Computed values

Formula	Symmetry	Theory	Theoretical E_gap [eV]
RbKLiP	P21/m	HSE06	1.57